[rev-vdW-DF2 with spin-orbit coupling] 5-layer stack of WS2 in AbA CaC BcB CbC BaB stacking, stacking notation starts at the bottom, capitals mark anions (remark: not checked against measurements): CBM energy at 0.53 of the distance from Γ to K, referenced to the top-surface vacuum level = -4.403 eV, fraction of the CBM probability density in layer 1 from the bottom = 7 %, fraction of the CBM probability density in layer 2 from the bottom = 27 %, fraction of the CBM probability density in layer 3 from the bottom = 51 %, fraction of the CBM probability density in layer 4 from the bottom = 14 %, fraction of the CBM probability density in layer 5 from the bottom = 2 %
[HSE06 on r2SCAN+rVV10 geometries] 5-layer stack of WSe2 in AbA BaB AcA CaC AcA stacking, stacking notation starts at the bottom, capitals mark anions (remark: not checked against measurements): CBM energy at 0.53 of the distance from Γ to K, referenced to the top-surface vacuum level = -3.639 eV, fraction of the CBM probability density in layer 1 from the bottom = 14 %, fraction of the CBM probability density in layer 2 from the bottom = 30 %, fraction of the CBM probability density in layer 3 from the bottom = 28 %, fraction of the CBM probability density in layer 4 from the bottom = 21 %, fraction of the CBM probability density in layer 5 from the bottom = 7 %
[rev-vdW-DF2 with spin-orbit coupling] 5-layer stack of BN in Ab Bc Cb Ac Ca stacking, stacking notation starts at the bottom, capitals mark anions (remark: not checked against measurements): CBM energy at the M point referenced to the top-surface vacuum level = -1.942 eV, fraction of the CBM probability density in layer 1 from the bottom = 8 %, fraction of the CBM probability density in layer 2 from the bottom = 37 %, fraction of the CBM probability density in layer 3 from the bottom = 39 %, fraction of the CBM probability density in layer 4 from the bottom = 14 %, fraction of the CBM probability density in layer 5 from the bottom = 2 %
[HSE06 on r2SCAN+rVV10 geometries] 5-layer stack of MoS2 in AbA CaC AbA BcB CaC stacking, stacking notation starts at the bottom, capitals mark anions (remark: not checked against measurements): E_CBM(K) − E_vac (top side) = -4.372 eV, fraction of the CBM probability density in layer 1 from the bottom = 0.00 %, fraction of the CBM probability density in layer 2 from the bottom = 100 %, fraction of the CBM probability density in layer 3 from the bottom = 0.00 %, fraction of the CBM probability density in layer 4 from the bottom = 0.00 %, fraction of the CBM probability density in layer 5 from the bottom = 0.00 %
[rev-vdW-DF2 with spin-orbit coupling] 5-layer-thick MoSe2 nanosheet stacked in the order AbA, CaC, AbA, CaC, AbA, stacking notation starts at the bottom, capitals mark anions (remark: not checked against measurements): CBM energy at 0.56 of the distance from Γ to K, referenced to the top-surface vacuum level = -4.345 eV, fraction of the CBM probability density in layer 1 from the bottom = 8 %, fraction of the CBM probability density in layer 2 from the bottom = 28 %, fraction of the CBM probability density in layer 3 from the bottom = 28 %, fraction of the CBM probability density in layer 4 from the bottom = 28 %, fraction of the CBM probability density in layer 5 from the bottom = 8 %
[HSE06 on r2SCAN+rVV10 geometries] a 5-layer stack of InSe in AbbA BccB AbbA BccB AbbA stacking, sites lettered from the bottom, anions in capitals (remark: not checked against measurements): conduction band edge at Γ with respect to the vacuum level above the slab = -4.453 eV, fraction of the CBM probability density in layer 1 from the bottom = 13 %, fraction of the CBM probability density in layer 2 from the bottom = 24 %, fraction of the CBM probability density in layer 3 from the bottom = 27 %, fraction of the CBM probability density in layer 4 from the bottom = 24 %, fraction of the CBM probability density in layer 5 from the bottom = 13 %
[rev-vdW-DF2 with spin-orbit coupling] 5-layer stack of GaSe in AbbA CaaC AbbA CaaC AbbA stacking, stacking notation starts at the bottom, capitals mark anions (remark: not checked against measurements): conduction band edge at Γ with respect to the vacuum level above the slab = -4.430 eV, fraction of the CBM probability density in layer 1 from the bottom = 15 %, fraction of the CBM probability density in layer 2 from the bottom = 22 %, fraction of the CBM probability density in layer 3 from the bottom = 25 %, fraction of the CBM probability density in layer 4 from the bottom = 22 %, fraction of the CBM probability density in layer 5 from the bottom = 15 %